First-principles data

gas-phase reaction Ti(NH2)2Cl2 + NH3 → Ti(NH2)3Cl + HCl; transition-state theory with Eckart tunneling on PBE0-D3(BJ)//ωB97X-D3(BJ) (remark: the same calculation in ωB97M-V missed its lab check on rates); log₁₀[k∞(100 °C)/(cm³ molec⁻¹ s⁻¹)] -21.4; log₁₀[k∞(200 °C)/(cm³ molec⁻¹ s⁻¹)] -19.4; log₁₀[k∞(300 °C)/(cm³ molec⁻¹ s⁻¹)] -18.3; log₁₀[k∞(400 °C)/(cm³ molec⁻¹ s⁻¹)] -17.5
gas-phase reaction Hf(CH3O)(MeCp)2(CH3) + cyclo[OSiH2OSiH2OSiH2] → Hf(OSiH2OSiH2OSiH2OCH3)(MeCp)2(CH3), second reactant: a molecular model of a siloxane ring of three Si; surface modeled: silica; transition-state theory with Eckart tunneling on ωB97M-V//ωB97X-D3(BJ) (remark: not checked against measurements; overstated, as the saddle lies below the reactants); log₁₀[k∞(100 °C)/(cm³ molec⁻¹ s⁻¹)] -17.9; log₁₀[k∞(200 °C)/(cm³ molec⁻¹ s⁻¹)] -17.8; log₁₀[k∞(300 °C)/(cm³ molec⁻¹ s⁻¹)] -17.7; log₁₀[k∞(400 °C)/(cm³ molec⁻¹ s⁻¹)] -17.6
homogeneous gas reaction in which PtCl2(CO) oxidatively adds HF to afford PtHCl2F(CO); transition-state theory with Eckart tunneling on PBE0-D3(BJ)//ωB97X-D3(BJ) (remark: the same calculation in ωB97M-V missed its lab check on rates; may be far slower at low pressure); log₁₀[k∞(100 °C)/(cm³ molec⁻¹ s⁻¹)] -28.7; log₁₀[k∞(200 °C)/(cm³ molec⁻¹ s⁻¹)] -25.4; log₁₀[k∞(300 °C)/(cm³ molec⁻¹ s⁻¹)] -23.2; log₁₀[k∞(400 °C)/(cm³ molec⁻¹ s⁻¹)] -21.6
gas-phase ligand exchange SiH(N(CH3)2)3 + Al(CH3)3 → SiH(CH3)(N(CH3)2)2 + Al(N(CH3)2)(CH3)2; transition-state theory with Eckart tunneling on ωB97M-V//ωB97X-D3(BJ) (remark: not checked against measurements; a lower saddle may exist); log₁₀[k∞(100 °C)/(cm³ molec⁻¹ s⁻¹)] -21.5; log₁₀[k∞(200 °C)/(cm³ molec⁻¹ s⁻¹)] -20.4; log₁₀[k∞(300 °C)/(cm³ molec⁻¹ s⁻¹)] -19.7; log₁₀[k∞(400 °C)/(cm³ molec⁻¹ s⁻¹)] -19.1
gas-phase protolysis Al(N(CH3)2)3 + CH3SH → Al(N(CH3)2)2(CH3S) + HN(CH3)2; transition-state theory with Eckart tunneling on PW6B95-D3(BJ)//ωB97X-D3(BJ) (remark: the same calculation in ωB97M-V missed its lab check on rates; overstated, as the saddle lies below the reactants); log₁₀[k∞(100 °C)/(cm³ molec⁻¹ s⁻¹)] -12.4; log₁₀[k∞(200 °C)/(cm³ molec⁻¹ s⁻¹)] -12.8; log₁₀[k∞(300 °C)/(cm³ molec⁻¹ s⁻¹)] -13.0; log₁₀[k∞(400 °C)/(cm³ molec⁻¹ s⁻¹)] -13.2
gas-phase reaction Ta(CH3)3Cl2 + HI → Ta(CH3)3ClI + HCl; transition-state theory with Eckart tunneling on r²SCAN-D4//ωB97X-D3(BJ) (remark: the same calculation in ωB97M-V missed its lab check on rates); log₁₀[k∞(100 °C)/(cm³ molec⁻¹ s⁻¹)] -21.8; log₁₀[k∞(200 °C)/(cm³ molec⁻¹ s⁻¹)] -20.0; log₁₀[k∞(300 °C)/(cm³ molec⁻¹ s⁻¹)] -18.8; log₁₀[k∞(400 °C)/(cm³ molec⁻¹ s⁻¹)] -17.9
protolytic cleavage of a ligand from In(CH3)3 by (CH3)2NNH2 yielding In(CH3N(CH3)NH)(CH3)2 and CH4 in the gas phase; transition-state theory with Eckart tunneling on ωB97M-V//ωB97X-D3(BJ) (remark: this method missed its lab check on rates); log₁₀[k∞(100 °C)/(cm³ molec⁻¹ s⁻¹)] -23.9; log₁₀[k∞(200 °C)/(cm³ molec⁻¹ s⁻¹)] -22.3; log₁₀[k∞(300 °C)/(cm³ molec⁻¹ s⁻¹)] -21.1; log₁₀[k∞(400 °C)/(cm³ molec⁻¹ s⁻¹)] -20.3
gas-phase ligand exchange between SiH3OCH3 and AlH3 to form SiH4 and AlH2(CH3O); transition-state theory with Eckart tunneling on PBE0-D3(BJ)//ωB97X-D3(BJ) (remark: not checked against measurements; overstated, as the saddle lies below the reactants); log₁₀[k∞(100 °C)/(cm³ molec⁻¹ s⁻¹)] -9.3; log₁₀[k∞(200 °C)/(cm³ molec⁻¹ s⁻¹)] -9.3; log₁₀[k∞(300 °C)/(cm³ molec⁻¹ s⁻¹)] -9.5; log₁₀[k∞(400 °C)/(cm³ molec⁻¹ s⁻¹)] -9.8
gas-phase reaction AlH(CH3)2 + CH3CH2OH → AlH(CH3CH2O)(CH3) + CH4; transition-state theory with Eckart tunneling on PW6B95-D3(BJ)//ωB97X-D3(BJ) (remark: the same calculation in ωB97M-V missed its lab check on rates; overstated, as the saddle lies below the reactants); log₁₀[k∞(100 °C)/(cm³ molec⁻¹ s⁻¹)] -12.4; log₁₀[k∞(200 °C)/(cm³ molec⁻¹ s⁻¹)] -12.9; log₁₀[k∞(300 °C)/(cm³ molec⁻¹ s⁻¹)] -13.2; log₁₀[k∞(400 °C)/(cm³ molec⁻¹ s⁻¹)] -13.4
gas-phase reaction between IrH(CO)4 and atomic Cl yielding Ir(CO)4 and HCl by abstraction; transition-state theory with Eckart tunneling on PW6B95-D3(BJ)//ωB97X-D3(BJ) (remark: not checked against measurements; in ωB97M-V at 300 °C it's limited by collisions, so only an upper bound; overstated, as the saddle lies below the reactants; strong spin-orbit coupling is left out); log₁₀[k∞(100 °C)/(cm³ molec⁻¹ s⁻¹)] -9.4; log₁₀[k∞(200 °C)/(cm³ molec⁻¹ s⁻¹)] -9.4; log₁₀[k∞(300 °C)/(cm³ molec⁻¹ s⁻¹)] -9.3; log₁₀[k∞(400 °C)/(cm³ molec⁻¹ s⁻¹)] -9.3
the gas-phase abstraction Rh(cod)Cp + F → Rh(cyclo[CH2CH2CHCHCH2CHCHCH])Cp + HF, cod: 1,5-cyclooctadiene; transition-state theory with Eckart tunneling on PW6B95-D3(BJ)//ωB97X-D3(BJ) (remark: not checked against measurements; in ωB97M-V at 300 °C it's limited by collisions, so only an upper bound; overstated, as the saddle lies below the reactants); log₁₀[k∞(100 °C)/(cm³ molec⁻¹ s⁻¹)] -9.3; log₁₀[k∞(200 °C)/(cm³ molec⁻¹ s⁻¹)] -9.2; log₁₀[k∞(300 °C)/(cm³ molec⁻¹ s⁻¹)] -9.2; log₁₀[k∞(400 °C)/(cm³ molec⁻¹ s⁻¹)] -9.2
gas-phase reaction SnH2(CH3)2 + H2 → SnH3(CH3) + CH4; transition-state theory with Eckart tunneling on r²SCAN-D4//ωB97X-D3(BJ) (remark: the same calculation in ωB97M-V missed its lab check on rates); log₁₀[k∞(100 °C)/(cm³ molec⁻¹ s⁻¹)] -46.1; log₁₀[k∞(200 °C)/(cm³ molec⁻¹ s⁻¹)] -39.8; log₁₀[k∞(300 °C)/(cm³ molec⁻¹ s⁻¹)] -35.1; log₁₀[k∞(400 °C)/(cm³ molec⁻¹ s⁻¹)] -31.6
gas-phase reaction Nb(N(CH3)2)5 + Al(CH3)3 → Nb(N(CH3)2)4(CH3) + Al(N(CH3)2)(CH3)2; transition-state theory with Eckart tunneling on r²SCAN-D4//ωB97X-D3(BJ) (remark: not checked against measurements; overstated, as the saddle lies below the reactants); log₁₀[k∞(100 °C)/(cm³ molec⁻¹ s⁻¹)] -17.3; log₁₀[k∞(200 °C)/(cm³ molec⁻¹ s⁻¹)] -17.4; log₁₀[k∞(300 °C)/(cm³ molec⁻¹ s⁻¹)] -17.4; log₁₀[k∞(400 °C)/(cm³ molec⁻¹ s⁻¹)] -17.4
gas-phase oxidative addition Ir(C2H4)Cp + CH4 → IrH(C2H4)(CH3)Cp; transition-state theory with Eckart tunneling on r²SCAN-D4//ωB97X-D3(BJ) (remark: the same calculation in ωB97M-V missed its lab check on rates; overstated, as the saddle lies below the reactants; may be far slower at low pressure); log₁₀[k∞(100 °C)/(cm³ molec⁻¹ s⁻¹)] -9.6; log₁₀[k∞(200 °C)/(cm³ molec⁻¹ s⁻¹)] -10.2; log₁₀[k∞(300 °C)/(cm³ molec⁻¹ s⁻¹)] -10.6; log₁₀[k∞(400 °C)/(cm³ molec⁻¹ s⁻¹)] -10.9
gas-phase silylation Hf(N(CH3)2)3Cp + SiH4 → Hf(N(CH3)2)3(SiH3) + CpH; transition-state theory with Eckart tunneling on PW6B95-D3(BJ)//ωB97X-D3(BJ) (remark: not checked against measurements); log₁₀[k∞(100 °C)/(cm³ molec⁻¹ s⁻¹)] -46.1; log₁₀[k∞(200 °C)/(cm³ molec⁻¹ s⁻¹)] -39.1; log₁₀[k∞(300 °C)/(cm³ molec⁻¹ s⁻¹)] -34.6; log₁₀[k∞(400 °C)/(cm³ molec⁻¹ s⁻¹)] -31.4
bimolecular gas-phase insertion step SiF2 + Pt(CH3)2(CO)2 → Pt(SiF2CH3)(CH3)(CO)2; transition-state theory with Eckart tunneling on PW6B95-D3(BJ)//ωB97X-D3(BJ) (remark: the same calculation in ωB97M-V missed its lab check on rates; may be far slower at low pressure); log₁₀[k∞(100 °C)/(cm³ molec⁻¹ s⁻¹)] -16.0; log₁₀[k∞(200 °C)/(cm³ molec⁻¹ s⁻¹)] -15.8; log₁₀[k∞(300 °C)/(cm³ molec⁻¹ s⁻¹)] -15.7; log₁₀[k∞(400 °C)/(cm³ molec⁻¹ s⁻¹)] -15.5